Computed values

Compound  Symmetry  Case  Method  E_form [eV/atom]
K3Mo2Cl9  P6_3/m  -  r²SCAN+U+rVV10  -1.73
Mg3BN3  P6_3/mmc  -  PBE0  -0.91
Y3ZrO  Pm-3m  non-spin-polarized  r²SCAN+rVV10  -1.17
Ag2Au2In  C2/c  -  r²SCAN  -0.13